DFT results

When Hg3Zn3Se3STe2 (Cm, No. 8) is calculated with PET-OMat-S (machine-learned potential), the G_Hill is 17.78 GPa, the modulus of elasticity (Hill average) is 47.06 GPa, the maximum zone-centre vibrational frequency of the computational cell is 265.9 cm⁻¹, the mixing energy relative to Hg3Zn3Se4Te2 and Hg3Zn3S4Te2 in the Cm structure is -3.285 meV per atom, the Poisson's ratio (Hill) is 0.323 and the polycrystalline P-wave velocity is 3.253 km/s.
When Mg2Zn3S4Se (I-4m2) is calculated with DFT-PBEsol, the G_Hill is 24.14 GPa, the modulus of elasticity (Hill average) is 64.63 GPa, the stiffness matrix element C11 is 110.8 GPa, the stiffness matrix element C12 is 32.18 GPa and the stiffness matrix element C13 is 56.06 GPa.
When Cs2MgSn (Cmcm, No. 63) is calculated with PET-OMat-S (machine-learned potential), the G_Hill is 4.49 GPa, the modulus of elasticity (Hill average) is 11.73 GPa, the maximum zone-centre vibrational frequency of the computational cell is 278.9 cm⁻¹, the Poisson's ratio (Hill) is 0.306, the polycrystalline P-wave velocity is 2.148 km/s and the transverse wave speed cT in a polycrystalline solid is 1.135 km/s.
We ran MACE-MPA-0 (machine-learned potential) on WRuNi2 (P4/mmm, No. 123) and found that its G_Hill is 119.5 GPa, its modulus of elasticity (Hill average) is 310.6 GPa, its stiffness matrix element C11 is 374.1 GPa, its stiffness matrix element C12 is 212.0 GPa, its stiffness matrix element C13 is 184.5 GPa and its stiffness matrix element C33 is 419.6 GPa.
We ran MACE-MPA-0 (machine-learned potential) on Ru2CoNi (R-3m, No. 166) and found that its G_Hill is 128.3 GPa, its modulus of elasticity (Hill average) is 327.5 GPa, its stiffness matrix element C11 is 454.8 GPa, its stiffness matrix element C12 is 185.5 GPa, its stiffness matrix element C13 is 128.3 GPa and its stiffness matrix element C33 is 408.5 GPa.
When AlB2As2Sb (P3m1, No. 156) is calculated with PET-OMAD-S (machine-learned potential), the G_Hill is 53.78 GPa, the modulus of elasticity (Hill average) is 134.3 GPa, the Poisson's ratio (Hill) is 0.249, the polycrystalline P-wave velocity is 5.730 km/s, the transverse wave speed cT in a polycrystalline solid is 3.314 km/s and the Debye temperature (elastic) is 417.1 K.
We ran MACE-MPA-0 (machine-learned potential) on Cs2IrCl4Br2 (I4/mmm, No. 139) and found that its G_Hill is 4.72 GPa, its modulus of elasticity (Hill average) is 11.92 GPa, its stiffness matrix element C11 is 18.46 GPa, its stiffness matrix element C12 is 4.98 GPa, its stiffness matrix element C13 is 5.27 GPa and its stiffness matrix element C33 is 10.44 GPa.
We ran PET-OMat-S (machine-learned potential) on BaPdGa (P63/mmc, No. 194) and found that its G_Hill is 9.38 GPa, its modulus of elasticity (Hill average) is 26.20 GPa, its stiffness matrix element C11 is 65.45 GPa, its stiffness matrix element C12 is 53.25 GPa, its stiffness matrix element C13 is 27.93 GPa and its stiffness matrix element C33 is 47.34 GPa.
We ran DFT-PBEsol on ZnCoTe2O6 (P21/c, No. 14) and found that its G_Hill is 51.41 GPa, its modulus of elasticity (Hill average) is 133.7 GPa, its maximum zone-centre vibrational frequency of the computational cell is 645.5 cm⁻¹, its largest single-site spin moment (m_max) is 2.479 μ_B, its mixing energy relative to CoTeO3 and ZnTeO3 in the Pnma structure is 2.389 meV per atom and its Poisson's ratio (Hill) is 0.300.
When Hf4CN3 (P4/mmm, No. 123) is calculated with SevenNet-0 (machine-learned potential), the G_Hill is 108.5 GPa, the modulus of elasticity (Hill average) is 284.3 GPa, the stiffness matrix element C11 is 390.3 GPa, the stiffness matrix element C12 is 219.1 GPa, the stiffness matrix element C13 is 141.4 GPa and the stiffness matrix element C33 is 460.0 GPa.
We ran SevenNet-l3i5 (machine-learned potential) on Y3AsS2 (Immm, No. 71) and found that its G_Hill is 39.63 GPa, its modulus of elasticity (Hill average) is 103.7 GPa, its Poisson's ratio (Hill) is 0.308, its polycrystalline P-wave velocity is 5.340 km/s, its transverse wave speed cT in a polycrystalline solid is 2.812 km/s and its Debye temperature (elastic) is 332.0 K.
We ran SevenNet-l3i5 (machine-learned potential) on Mg2Sc3Pd4 (P-3m1, No. 164) and found that its G_Hill is 13.93 GPa, its modulus of elasticity (Hill average) is 39.40 GPa, its stiffness matrix element C11 is 118.8 GPa, its stiffness matrix element C12 is 83.95 GPa, its stiffness matrix element C13 is 44.53 GPa and its stiffness matrix element C33 is 112.2 GPa.
We ran MACE-MPA-0 (machine-learned potential) on La2RuNi3Si4 (P-4m2, No. 115) and found that its G_Hill is 51.95 GPa, its modulus of elasticity (Hill average) is 133.7 GPa, its stiffness matrix element C11 is 182.6 GPa, its stiffness matrix element C12 is 55.10 GPa, its stiffness matrix element C13 is 79.41 GPa and its stiffness matrix element C33 is 148.0 GPa.
We ran PET-OMat-S (machine-learned potential) on Mg2InCuAl3Ge2 (Amm2) and found that its G_Hill is 24.40 GPa, its modulus of elasticity (Hill average) is 64.68 GPa, its maximum zone-centre vibrational frequency of the computational cell is 289.5 cm⁻¹, its mixing energy relative to Mg3CuAl3Ge2 and In3CuAl3Ge2 in the P-62m structure is 21.30 meV per atom, its Poisson's ratio (Hill) is 0.326 and its polycrystalline P-wave velocity is 4.563 km/s.
We ran SevenNet-0 (machine-learned potential) on MgYAuAg (F-43m) and found that its G_Hill is 13.04 GPa, its modulus of elasticity (Hill average) is 36.88 GPa, its stiffness matrix element C11 is 83.21 GPa, its stiffness matrix element C12 is 66.51 GPa, its stiffness matrix element C44 is 17.57 GPa and its Poisson's ratio (Hill) is 0.415.
When HfZr5C3O2 (Cm) is calculated with MACE-MPA-0 (machine-learned potential), the G_Hill is 100.2 GPa, the modulus of elasticity (Hill average) is 254.3 GPa, the maximum zone-centre vibrational frequency of the computational cell is 553.0 cm⁻¹, the mixing energy relative to Zr6C3O2 and Hf6C3O2 in the C2/m structure is -0.022 meV per atom, the Poisson's ratio (Hill) is 0.269 and the polycrystalline P-wave velocity is 6.424 km/s.